DFT results

formula; space group; system; theory; density of states within about 0.4 eV of the Fermi level [states/eV per atom]; net spin moment of the cell [μB]; largest spin moment on one atom [μB]; spin polarisation near the Fermi level [%]
Mo3VSe7Te; P3m1; Sb substituting for Se (site 7 of 7), 14.3% Sb; LDA; 0.461; 0.001; 0.001; -2.36